According to r2SCAN, of the electrons alone, at long wavelengths, Ba$_2$ZrTiO$_6$ in P4mm has a refr. index of 2.198 and a Δn of 0.078.
According to r2SCAN, of the electrons alone, at long wavelengths, BaHfN$_2$ in P4/nmm has a refr. index of 2.549 and a Δn of 0.026.
At the r2SCAN, of the electrons alone, at long wavelengths level, SnRe2O9 in C2/c, no. 15 shows a refr. index of 1.776 and a Δn of 0.046.
At the r2SCAN, of the electrons alone level, CaHfF6 in Fm-3m shows a refr. index of 1.370 and a Δn of 0.000.
According to r2SCAN, of the electrons alone, at long wavelengths, BaCa2GeF2 in P-3m1 has a refr. index of 2.542 and a Δn of 0.172.
At the r2SCAN, of the electrons alone, at long wavelengths level, Li$_2$Pb$_2$Te$_3$ in R$\bar{3}$m shows a refr. index of 3.540 and a Δn of 0.629.
At the r2SCAN, of the electrons alone, at long wavelengths level, NaTbSiO4 in Pnma shows a refr. index of 1.701 and a Δn of 0.048.
According to r2SCAN, of the electrons alone, at long wavelengths, TiGeO$_4$ in I$\bar{4}$m2 has a refr. index of 2.204 and a Δn of 0.024.
At the r2SCAN, of the electrons alone, at long wavelengths level, CsBF4 in P4/n shows a refr. index of 1.399 and a Δn of 0.004. As measured, CsBF4 (orthorhombic, Pnma) has a refractive index of 1.36 (at 589 nm, approximate, same for all three axes).
At the r2SCAN, of the electrons alone, at long wavelengths level, rubidium metazirconate in Cmcm shows a refr. index of 1.739 and a Δn of 0.093.
According to r2SCAN, of the electrons alone, at long wavelengths, β-cuprous azide has a refr. index of 2.407 and a Δn of 1.308.
According to r2SCAN, of the electrons alone, at long wavelengths, barium metaniobate in P4 has a refr. index of 2.242 and a Δn of 0.091.
According to r2SCAN, of the electrons alone, at long wavelengths, Na2Ca(CO3)2 in P1 has a refr. index of 1.551 and a Δn of 0.152. When Na2Ca(CO3)2 (zemkorite) is measured, the refractive index is 1.513 (at 589 nm, along c, natural, K-bearing).
According to r2SCAN, of the electrons alone, at long wavelengths, RbNaSiF6 in F-43m has a refr. index of 1.357 and a Δn of 0.000.
At the r2SCAN, of the electrons alone, at long wavelengths level, CuScS2 in P3m1 shows a refr. index of 3.060 and a Δn of 0.003.
At the r2SCAN, of the electrons alone, at long wavelengths level, silver sulfocyanide in P6$_3$mc shows a refr. index of 1.832 and a Δn of 0.276.